formula, method, remark, result
SH substituting for Se in freestanding monolayer 2H-WSe₂, DFT-HSE06, "a lower bound, as the guest's own compounds aren't counted; not checked against measurements", "formation energy when neutral (W-rich, with S from α-S and H from H2 gas) 0.12 eV; formation energy when neutral (Se-rich, with S from α-S and H from H2 gas) 1.10 eV"
O-for-Se substitution in suspended single-layer penta-PdSe₂, rev-vdW-DF2, not checked against measurements, formation energy when neutral (from O2 gas and solid Se) -0.10 eV